{"compound": "cubic AlB31N32", "space_group": "P-43m, cubic", "method": "HSE", "calculated band gap [eV]": 5.66}
{"compound": "cubic CaY2O4", "space_group": "Fd-3m, cubic", "system": "H in an interstitial position (H_i)", "method": "derived from the study of a defect (r2SCAN, against HSE06's band edges), and from the study of self-trapping (r2SCAN, with the carrier's self-interaction removed)", "energy change on substituting a proton for a hole [eV]": -1.27}
{"compound": "GaAlTe2", "space_group": "P-6m2", "method": "a fit to the RPA's screening (on r2SCAN's bands)", "screening wave vector [Å⁻¹]": 1.14}
{"compound": "rhombohedral WCo3Ge4", "space_group": "R3, rhombohedral", "system": "(10-11) surface", "method": "r²SCAN", "remark": "on the first side of (10−11), N next to Co and W, H to Co", "kinetic barrier to dissociative adsorption of NH3 gas with the r2SCAN meta-GGA [eV]": 0.42, "r2SCAN E_act for NH3_ads dissociation [eV]": 1.28, "transition-state (TS) energy for NH3 splitting at the r2SCAN level [eV]": 0.42, "E_ads(dissociated NH3, adjacent fragments, r2SCAN) [eV]": -0.49}
{"compound": "CsAs2S3", "space_group": "Imm2", "method": "an optimally tuned hybrid with spin-orbit coupling", "calculated band gap [eV]": 3.28}
{"compound": "rhombohedral Ce2Be17", "space_group": "R-3m, rhombohedral", "method": "r²SCAN", "shear modulus μ [GPa]": 116, "Young's modulus [GPa]": 256}
{"compound": "tetragonal Li8MgNi", "space_group": "P4mm, tetragonal", "method": "r²SCAN", "remark": "the magnetic order is undecided", "maximum local magnetic moment [μB]": 0.18, "magnetisation μ0M [T]": 0.00, "abs((N_↑ − N_↓)/(N_↑ + N_↓)) at EF [%]": 1, "energy of the lowest non-ferromagnetic order relative to the ferromagnetic state [meV per magnetic atom]": 1.6}
{"compound": "orthorhombic SrReO4", "space_group": "Cmcm, orthorhombic", "method": "HSE", "maximum local magnetic moment [μB]": 0.07, "magnetisation μ0M [T]": 0.02}